DFT results

Cu(CF2C(O)CHC(CF3)O)(cod) adsorbed on Al/Cu-terminated η2-CuAl(001) (axes b < c < a), cod: 1,5-cyclooctadiene; rev-vdW-DF2; nearest-neighbor distance from adsorbate Cu to surface Cu 2.75 Å; nearest-neighbour O_ads–Al_surf distance 1.81 Å; nearest-neighbour C_ads–Al_surf distance 2.12 Å; d_max(C-C) within the adsorbate 1.54 Å; length of the longest Cu-C bond within the adsorbed species 2.09 Å; length of the longest Cu-O bond within the adsorbed species 2.07 Å
Cu(Me-amd) adsorbed on Al-terminated θ-CuAl2(001) precovered with 6.2 C2H5 per nm², 1.46 nm² cell, Me-amd: N,N'-dimethylacetamidinate; rev-vdW-DF2 (remark: the surface itself rearranges; the layer rearranges into a higher form than its reference, and a lower one may exist; the layer has a lower arrangement that the search missed); nearest-neighbor distance from adsorbate Cu to surface Cu 2.38 Å; nearest-neighbour Cu_ads–Al_surf distance 2.47 Å; nearest-neighbour N_ads–Al_surf distance 1.95 Å; length of the longest C-N bond within the adsorbed species 1.46 Å; C-C bond length of the adsorbed species 1.51 Å; Cu-N bond length of the adsorbed species 1.91 Å